Computed values

Ca2ScTaO6 (Fm-3m) / DFT (LDA) / V/N 12.3 A^3/atom
ScRuGa3 (Pm-3m), tin-on-gallium substitution (Sn(Ga)) (14-fold site), 1 in 18 / DFT (LDA) / D(E) averaged from about 0.4 eV below to about 0.4 eV above EF 0.367 states/eV per atom
TiGeN2O (Cc) / DFT-r2SCAN / conduction-band effective mass 2.15 m₀
Ni2PTe2 (P6_3/mmc) / r2SCAN+D3(BJ) / length of lattice vector a 3.588 angstrom / lattice constant c 17.31 angstrom